compound, symmetry, case, method, wavenumber of the lowest-lying optical phonon at the Brillouin zone centre (negative if imaginary) [cm⁻¹]
RhNi₆Cu, P4/mmm, -, PET-OMat-S (machine-learned potential), 137.1
Y₂Cu₂Te, P-6m2, -, PET-OMat-S (machine-learned potential), 82.53
Ti₆Ga₂O, Fm-3m, -, DFT (PBEsol), 156.1
ordered Ta₀.₂Nb₀.₈N, R-3m, -, MACE-MPA-0 (machine-learned potential), -58.68
ordered Sc₀.₆In₀.₄N, Immm, +3% biaxial strain parallel to (100), DFT (PBEsol), 100.8
FePt₇Si₂, I4/mmm, -, MACE-MPA-0 (machine-learned potential), 59.05
Nb3Mo13, Amm2, -, DFT (PBEsol), 110.8
Rb2MgPo2, Ibam, -, PET-MAD-S 1.6 (machine-learned potential), 36.11
alpha-NbO2, I41/a, -, MACE-MPA-0 (machine-learned potential), 68.07
BaCeMn₂O₆, P4/mmm, -, MACE-MPA-0 (machine-learned potential), -72.44
CoCu, P-3m1, -, r2SCAN meta-GGA, 17.31
CuCd₂AlTe₄, I-42m, -, DFT (PBEsol), 44.88
Cu₂CrSiSe₄, Pmn2₁, -, MACE-MPA-0 (machine-learned potential), 29.48
CoSnBiSb, Pm, -, MACE-MPA-0 (machine-learned potential), 24.02
Pb₂Ti₂O₅, P4/mmm, -, DFT (PBEsol), -153.3
TiAgAl, P63/mmc, -, r2SCAN meta-GGA, 82.82
C₈H₁₈N₂Te₄, C2/m, P = 2 GPa, HSE06+D3(BJ), -66.66
Cd₃SeTe₂, I-4m2, -, PET-MAD-S 1.6 (machine-learned potential), 29.42
Ti₂Nb₂CN, P3m1, -, PET-OMAD-S (machine-learned potential), 45.83
C₄H₁₆Cl₄FeN₂, P2₁/c, -, SevenNet-l3i5+D3(BJ) (machine-learned potential), 29.56
Hf₂TaPtS₈, P3m1, -, rVV10, 18.22
MgZn3Po4, P-43m, -, PET-MAD-S 1.6+D3(BJ) (machine-learned potential), 41.87
Ir₃Ge, Fm-3m, -, SevenNet-l3i5 (machine-learned potential), 32.24
Pd₁₂CuSn₃, P4/mmm, -, MACE-MPA-0 (machine-learned potential), 49.63
MnPt₅Zn₄, P4/mmm, -, MACE-MPA-0 (machine-learned potential), 40.97
CaF2-type NiSi₂, -, -0.75% biaxial strain parallel to (001), SevenNet-l3i5 (machine-learned potential), 261.7
CaLaPTe, R3m, -, SG4, 97.45
AlNb2Mo, P4/mmm, -, PET-OMat-S (machine-learned potential), 137.6
TaRuNi₄, F-43m, -, SevenNet-0 (machine-learned potential), 32.89
Ir2PtAl3, P4/mmm, -, rev-vdW-DF2, 50.66
Sr₃Zn₆Sn₃PbGe₂, Fmm2, -, PET-OMat-S (machine-learned potential), -40.87
Cu₂C₂N₂TeSe, P3m1, -, SevenNet-l3i5 (machine-learned potential), 13.71